DFT (r2SCAN) gives InAs in F-43m (in biaxial tension in (111), equal strains in the plane, free along its normal) a separation of the indium–arsenic neighbours most extended by the load when biaxially strained by 22% of 3.097 Å, a separation of the indium–arsenic neighbours most extended by the load when biaxially strained by 24% of 3.143 Å and a separation of the indium–arsenic neighbours most extended by the load when biaxially strained by 26% of 3.189 Å.